Calculated properties

Compound  Space group  Theory  Calculated band gap [eV]
Cs10Ge4MoS16  Cm  DFT-HSE06  2.43
CuSn$_3$As$_5$  P1  r2SCAN+rVV10  0.00
WBO4  I41/amd  DFT-HSE06  1.89
Li$_2$AgF$_6$  P4$_2$/mnm  DFT-HSE06  2.11